Computed values

Ag2GeS2Se (Cmc21) | PBEsol | calculated band gap: 0.31 eV
Ge2Sb4STe7 (Pm), sheet, 1 layer | r²SCAN+rVV10 | mean distance to the nearest neighbour: 2.876 Å | height between the outermost atoms: 11.18 Å | lattice constant a: 4.171 Å | lattice constant b: 7.213 Å
AcLaS4 (Cm) | r2SCAN | hole mass (harmonic mean over directions): 0.715 m_e
CsICl6 (R-3m), (11-20) surface, 5.0 Å film | r2SCAN | ionization potential: 7.52 eV
BaZnIn6 (P4/mmm), H_i^{×}, 32-atom cell | HISS | density of states within about 0.4 eV of the Fermi level: 0.240 states/eV per atom
Ge2Si2C (Cm) | r²SCAN+rVV10 | energy of formation: 0.26 eV per atom
IrBiO4 (P-1), neutral Ir-on-Bi antisite, 36-atom cell | r2SCAN | mean outward shift of the defect site's first shell of neighbours: -0.045 Å | largest shift of a host atom: 0.286 Å
VPd2 (C2/m) | AM05 | density of states within about 0.4 eV of the Fermi level: 0.860 states/eV per atom